Calculated properties

DFT (PBEsol) predicts that CaIrSi [P4/nmm, No. 129] has a modulus of elasticity in shear of 57 GPa and an elastic modulus (E) of 139 GPa.

r²SCAN+rVV10 gives K2Au2TiTe4 [P42/mcm, No. 132] a modulus of elasticity in shear of 10 GPa and an elastic modulus (E) of 27 GPa.